Simulation summary

According to HISS, cubic Co4IrZr (F-43m, cubic) (uniaxially strained by +1.5% along [001]) has a net magnetic moment of 1.5 μB/atom. According to WC, tetragonal Pb4SbAsBr2 (I-4m2, tetragonal) (under biaxial strain of +1.5% in the (001) plane) has an energy relative to the unstrained cell of 4.859 meV/atom and a mean in-plane stress, positive in tension of 1.550 GPa. According to r²SCAN, InGa3Al3As7 (R3m) has a mean electron effective mass of 0.08 m_e. According to GGA-PBEsol, LaScO3 (P3m1) has a hole mass (harmonic mean over directions) of 2.002 m_e. According to AM05, tetragonal CuRuMo (I4mm, tetragonal) has a formation energy of 0.2 eV/atom. Experimentally, CdGeAs2 (I-42d) has a refractive index of 3.4 (crystalline, long-wavelength limit). At the GGA-PBEsol level, orthorhombic CdGeAs2 (Ama2, orthorhombic) shows a reflectance at 589 nm of 36.72 %, a refractive index at 589 nm of 3.570, an extinction coefficient at 589 nm of 1.297, a refractive index at 193 nm of 1.083 and an extinction coefficient at 193 nm of 2.293. According to LDA+U, trigonal V2TiSrO8 (P-3m1, trigonal) (initially P-3m1) has a computed band gap of 2.6 eV. At the r²SCAN level, Pd5AuIn3 (P63/mcm) (at 2.5 GPa) shows a density of states within about 0.4 eV of the Fermi level of 0.339 states/eV per atom. At the GGA-PBEsol level, tetragonal Ru2LaBaO6 (P4/mmm, tetragonal) shows a density of states within about 0.2 eV of the Fermi level of 0.669 states/eV per atom, a spin polarisation near the Fermi level of -12.53 % and a largest spin moment on one atom of 0.682 μB. According to GGA-PBEsol, tetragonal Al2AuCuTe4 (I-4, tetragonal) (at 2 GPa) has a hole mass (harmonic mean over directions) of 0.244 m_e. According to optB86b-vdW+U, cubic CrO3 (Pm-3m, cubic) (remark: not the ground state) has a density of states within about 0.2 eV of the Fermi level of 1.175 states/eV per atom, a mean Fermi velocity of 2.227 10⁵ m/s, a spin polarisation near the Fermi level of -29.57 % and a largest spin moment on one atom of 0.701 μB. According to PET-MAD-S 1.6 (machine-learned potential), orthorhombic Cd12RbCs2As9 (Cmmm, orthorhombic) has a lowest optical phonon at the zone centre (negative if imaginary) of 34.98 cm⁻¹. At the GGA-PBEsol level, CaPtAs2 (Cmcm) shows a formation energy of -0.8 eV/atom. At the PET-OMat-S (machine-learned potential) level, rhombohedral Al2Ga5As3Sb4 (R3m, rhombohedral) (remark: without LO-TO splitting) shows a highest zone-center phonon frequency of 352 cm-1. At the r²SCAN level, CrPt9Au2 (P4/mmm) shows a net magnetic moment of 0.3 μB/atom. At the GGA-PBEsol level, rhombohedral Ag2KAsCl6 (R-3, rhombohedral) shows a computed smallest direct gap of 2.881 eV.